DFT results

Calculations on the (100) surface plane of orthorhombic hafnium zirconium oxide (HfZrO$_{4}$) in Pmmn, No. 59 (7.1 Å thick layer) with DFT-PBE yield an ionization potential of 6.1 eV.
With HSE06@PBE, we obtain for the (11-20) surface of CdZnSSe in P3m1 (4.0 Å film) an ionization potential of 6.8 eV.